DFT results

hybrid DFT (HSE06) gives F12Fe3Li2Ni [#3] a mass per unit volume of 3.86 g/cm3.

DFT (r2SCAN) gives CNSi2 [#58] a ΔH_f of -0.54 eV/atom.

r2SCAN+U predicts that FeO4P [#173] has a magnetic moment per atom of 0.00 μB per atom.

hybrid DFT (HSE06) gives BeLi2O2 [#14] a computed lowest direct bandgap of 7.56 eV.